First-principles data

Formula, Symmetry, System, Method, Remark, Result
the Σ3 (112)[1-10] symmetric tilt grain boundary in rock-salt ZrN, -, -, r2SCAN + Landauer transport, this method missed its lab check on pure metals' clean boundaries, Sharvin-corrected specific resistance 1.51 fΩ m²; mean electron reflectivity 63.2 %; specific Landauer conductance (per unit area) 0.4184 ×10¹⁵ S/m²
dissociation of adsorbed MoO2Cl2 into adsorbed MoO2Cl and Cl on Cl-precovered Mo(110) (8.0 Cl atoms per nm²), -, supercell area of 1.12 nm², optB88-vdW//rev-vdW-DF2, "the same calculation in rev-vdW-DF2 missed its lab check on clean surfaces' barriers; the layer rearranges into a higher form than its reference, and a lower one may exist", "intrinsic activation energy of the surface step, from the adsorbed reactant 0.47 eV; energy of the activated complex relative to the reactant in the gas phase -0.91 eV; ETS(covered) − ETS(clean), both relative to the gas phase 3.56 eV"
"N2 adsorbed on bare θ-TaN(0001), ending in Ta", -, "coverage 1.12 per nm², intact", vdW-DF2, "the surface is metastable, as it has a lower form", shortest N-Ta bond length between adsorbate and surface 2.12 Å
6-atom molybdenum cluster on the (110) surface of tantalum, -, most stable of the structures adsorbed flat, r2SCAN+rVV10, -, "shortest intracluster Mo–Mo distance 2.44 Å; shortest interatomic distance to Ta in the surface 2.53 Å; total Bader charge of the cluster -1.91 e; cluster net spin magnetic moment from Hirshfeld analysis 0.0 Bohr magnetons; cluster–support adhesion energy, E_adh (gas-phase cluster fixed in the adsorbed geometry as reference, positive for binding) 21.59 eV"
SiHCl3* → SiHCl2* + Cl* on Cu(111), -, -, r2SCAN+rVV10//rev-vdW-DF2, the same calculation in rev-vdW-DF2 missed its lab check, "intrinsic activation energy of the surface step, from the adsorbed reactant 0.66 eV; energy of the activated complex relative to the reactant in the gas phase 0.16 eV"
hexagonal TiB2, #191, "Ru diffusing by the vacancy mechanism, substituting for Ti, as a complex with a vacant Ti site", RPBE on r2SCAN geometries, not checked against measurements; may not be converged with the cell's size, "Eb(solute–vacancy), with Eb > 0 for attraction 0.72 eV"
bare C54-TiSi2(001), -, "F atom (bonded to H, and to Ti of the surface) of intact adsorbed HF, coverage 0.64 per nm²", PBEsol ΔSCF on r2SCAN+rVV10 geometries, "its lab check passed, but had no case like this; the thin slab distorts; the surface is metastable, as it has a lower form", "F 1s binding energy (referenced to the Fermi level, calibrated to one measured line) 686.68 eV"
bare TiN(100), -, "benzenethiol adsorbed, 1.16 nm² cell", transition-state theory on r2SCAN+rVV10, not checked against measurements, kB T² d ln k_des/dT for molecular desorption at 250 °C 1.11 eV; log10 of the prefactor of molecular desorption in s⁻¹ at 250 °C 17.4; log10(k_des/s⁻¹) for molecular desorption at 150 °C 4.2; log10(k_des/s⁻¹) for molecular desorption at 250 °C 6.8; log10(k_des/s⁻¹) for molecular desorption at 350 °C 8.5; log10(k_des/s⁻¹) for molecular desorption at 450 °C 9.7